{"formula": "NbW4Mo", "sg": "C2/m", "xc": "PBEsol+SOC", "DOS near E_F (about ±0.2 eV) [states/eV per atom]": 0.411}
{"formula": "La2CoPt3Ge4", "sg": "P-4m2", "case": "ISPIN = 1", "xc": "DFT-r2SCAN", "remark": "doubtful: it includes the strain energy of another functional's geometry", "energy difference ΔE relative to the calculation started from ferromagnetic (FM) order [meV per Co atom]": 372.7}
{"formula": "ScAgSe2", "sg": "P3m1", "xc": "DFT-HSE06", "bulk modulus [GPa]": 61}
{"formula": "W2MoS2Se4", "sg": "P3m1", "xc": "HSE06+D3(BJ)", "computed minimum vertical band gap [eV]": 1.238}